DFT results

crystal	space group	case	theory	remark	calculated smallest valence-to-conduction band gap at the same k-point [eV]	experiment
orthorhombic cesium cadmium silicide (Cs2CdSi)	Cmcm, #63	-	LDA	doubtful: the gap is so narrow that the bands may be crossed or inverted	0.076	-
Kr	Fm-3m	+2% biaxial strain in the (111) plane	r2SCAN+D3(BJ)	-	7.999	unstrained Kr (solid, Fm-3m): band gap 11.7 eV (20 K, optical absorption)
monoclinic Pb5H10N2Te2	C2/c, #15	at 6 GPa	optB88-vdW	-	1.167	-
triclinic CH3N3O2S	P-1, #2	at 1.5 GPa	HSE06+D3(BJ)	-	5.807	-
hexagonal Sr2Ag2PSb	P-6m2, #187	at 0.5 GPa	HSE	doubtful	0.317	-
tetragonal MgIn2SiN4	I-42m, #121	(001) biaxial strain, ε∥ = +2.4%, ε⊥ = 0	HSE12	-	2.801	-
monoclinic HgSb2SeSCl2	Cm, #8	(100)-plane biaxial strain: +2%	GGA-PBEsol	-	0.871	-
α-KrF2	I4/mmm, #139	at 4 GPa	DD-r2SCANH	-	7.644	-